Simulation summary

Task: estimate the DFT (r2SCAN) result for Ca3Sc2Ti3O12 [#230] (remark: without LO-TO splitting).
Answer: highest phonon wavenumber at q = 0 (without LO–TO splitting) 851 cm-1

Task: estimate the DFT (r2SCAN) result for Ti3Ni16Ru4P6 [R3m].
Answer: total magnetic moment per atom 0.00 μB/atom

Q: What does optB88-vdW give for K2SnP2 [#72]?
A: The volumetric mass density is 2.75 g/cm3.

Q: What does DFT (PBEsol) give for Y2InH2 [#139]?
A: The lowest principal resistivity ρ_min at room temperature (phonon scattering only) is 17.49 micro-ohm cm, the ρ_max/ρ_min over crystal directions is 2.77, the resistivity due to phonon scattering at 77 K, calculated with Ziman's formula is 4.20 micro-ohm cm, the temperature coefficient of the phonon-limited resistivity at room temperature is 0.369 % per K, the τ_Drude(300 K) is 16.5 fs and the Drude plasma frequency ωp from PBEsol is 3.66 eV.

Q: What does phonons at Γ and the response to a field (r²SCAN) give for LiRhSeS [#164] (temperature: 300, bands: hse06, carriers: holes, doping: 19)?
A: The static dielectric constant εs (AMSET input) is 18.3 and the effective polar optical phonon energy ħω_po is 38 meV.

Task: estimate the DFT (r2SCAN) result for tetraphosphorus decaoxide [#161] (remark: without LO-TO splitting).
Answer: highest phonon wavenumber at q = 0 (without LO–TO splitting) 1442 cm-1

Task: estimate the DFT (r2SCAN) result for LiMgPt [#187].
Answer: formation enthalpy -0.60 eV per atom

Task: estimate the DFT (r2SCAN) result for Be2Th3Si2O4 [#139].
Answer: formation enthalpy -2.43 eV per atom

When P4N4Cl8 (phase not stated) is measured, the formation enthalpy is -259.2 kcal/mol (relative to white phosphorus).
Task: estimate the r²SCAN+D4 result for P4N4Cl8 [#121].
Answer: formation enthalpy -0.74 eV per atom

Q: What does DFT (PBEsol) give for LuCoAl5 [#123]?
A: The resistivity of a square wire of width 8 nm at room temperature is 19.7 micro-ohm cm.

Task: estimate the hybrid DFT (HSE06) result for Li4CaBi2 [#166].
Answer: calculated minimum vertical gap between the valence and conduction bands 1.42 eV

Task: estimate the DFT-LDA result for RaBeCl4 [#88].
Answer: TDDFT absorption depth at 30.4 nm 176.2 nm, TDDFT absorption depth at 58.4 nm 9.3 nm, 30.4 nm reflectivity calculated with time-dependent DFT 0.34 %, 58.4 nm reflectivity calculated with time-dependent DFT 12.5 % and α⁻¹(30.4 nm)/α⁻¹(58.4 nm) 18.9

Q: What does hybrid DFT (HSE06) give for KBaCl3 [#156]?
A: The calculated minimum vertical gap between the valence and conduction bands is 6.66 eV, the volumetric mass density is 2.95 g/cm3 and the energy relative to the most stable decomposition products is 56 meV atom⁻¹.

Q: What does r²SCAN+rVV10 with independent particles and HSE06's gap, where absorption reaches 1 per μm give for GeSbTe2Cl [#160] (remark: by direct transitions alone, 0.07 eV above the indirect gap)?
A: The photon energy at α = 1 × 10⁴ cm⁻¹ is 1.26 eV.

Q: What does DFT (r2SCAN) give for La4O4Se3 [#38]?
A: The maximum electromechanical coupling coefficient k_t² is 5.3 %, the maximum longitudinal piezoelectric constant e33 is 1.22 C/m², the largest transverse piezoelectric stress coefficient e31,f of a film clamped in plane is 2.77 C/m², the hydrostatic piezoelectric charge coefficient is 1.1 pC/N, the lowest eigenvalue of the piezoelectric strain tensor d_3jk (field along polar axis 3) is -0.7 pC/N and the k²_max (thickness-shear mode) is 42.7 %.

Q: What does hybrid DFT (HSE06) give for LaMg3N3 [P63/m]?
A: The total magnetic moment per atom is 0.00 μB/atom.

Task: estimate the DFT (r2SCAN) result for Co2NiBeB2 [#63].
Answer: volumetric mass density 7.29 g/cm3, energy relative to the most stable decomposition products 167 meV atom⁻¹, cohesive energy 5.23 eV per atom and electronic DOS g(EF) 0.24 per eV per atom

Task: estimate the r²SCAN with spin-orbit coupling result for Re2Se3S [P-1].
Answer: valence-band-edge spin splitting calculated with r²SCAN 0.000 meV, Rashba spin-orbit coupling strength at the top of the valence band in r2SCAN 0.00 eV Å, CB-edge spin splitting Δc from r2SCAN 0.000 meV, r²SCAN conduction-band-edge Rashba constant 0.00 eV Å and valence-band-edge valley splitting calculated with r²SCAN 0.000 meV

Q: What does r²SCAN+rVV10 give for Zr2SiPS2 [#115]?
A: The volumetric mass density is 5.02 g/cm3, the energy relative to the most stable decomposition products is 18 meV atom⁻¹, the cohesive energy is 5.85 eV per atom and the electronic DOS g(EF) is 0.30 per eV per atom.

Task: estimate the r²SCAN+rVV10 result for TlLaTe2 [R-3m].
Answer: lowest Γ-point optical vibrational wavenumber 45 cm-1 and frequency of the highest phonon mode 158 cm-1

Task: estimate the r²SCAN+rVV10 result for MnSbO4 [#109].
Answer: maximum on-site magnetic moment 3.41 Bohr magnetons, saturation magnetisation μ_0M_s 0.71 T and energy advantage of parallel spin alignment over the best alternative arrangement 53 meV per magnetic atom

Task: estimate the r²SCAN+rVV10 result for thallium zirconium chloride [#14].
Answer: lowest Γ-point optical vibrational wavenumber 18 cm-1, wavenumber of the highest vibrational mode at the Brillouin zone center with TO–LO splitting 345 cm-1 and reciprocal effective permittivity for polarons (1/ε∞ − 1/ε0) 0.198

Task: estimate the r²SCAN with independent particles and HSE06's gap result for Cs2Na2BeP2 [R-3m] (gap: HSE06, wavelength: 589, thickness: 500).
Answer: high-frequency dielectric constant ε∞ in the independent-particle approximation 5.17

Task: estimate the DFT (r2SCAN) result for CaY2Sb2Te3 [#139].
Answer: volumetric mass density 5.79 g/cm3, energy relative to the most stable decomposition products 93 meV atom⁻¹, cohesive energy 4.13 eV per atom and electronic DOS g(EF) 0.33 per eV per atom

Task: estimate the DFT (r2SCAN) result for ScMgAu3 [#107].
Answer: resistivity ρ at 300 K 15.2 micro-ohm cm

Q: What does r²SCAN+rVV10 give for Li2Si4O9 [R-3]?
A: The total magnetic moment per atom is 0.00 μB/atom.

Task: estimate the DFT (r2SCAN) result for La3PtIn5 [P-62m].
Answer: r2SCAN square-wire resistivity ρ (w = 8 nm, T = 300 K) 118.3 micro-ohm cm

Task: estimate the DFT (PBEsol) result for ScIr2Al [#225].
Answer: resistivity ρ at 300 K 6.9 micro-ohm cm

Q: What does r²SCAN+rVV10 give for Sr4H4I3Br [#25]?
A: The shear modulus G is 17.1 GPa and the elastic modulus is 42.1 GPa.

Task: estimate the rev-vdW-DF2 result for Hg2IBr [I4mm].
Answer: volumetric mass density 7.56 g/cm3 and energy relative to the most stable decomposition products 3 meV atom⁻¹

Q: What does r²SCAN+rVV10 give for Cs2NaSbS4 [#121]?
A: The atomic volume is 31.3 Å³/atom.

Q: What does DFT (r2SCAN) give for PtCu2Au7AlO2 [P3m1]?
A: The volumetric mass density is 15.37 g/cm3, the energy relative to the most stable decomposition products is 40 meV atom⁻¹, the cohesive energy is 4.28 eV per atom and the electronic DOS g(EF) is 0.24 per eV per atom.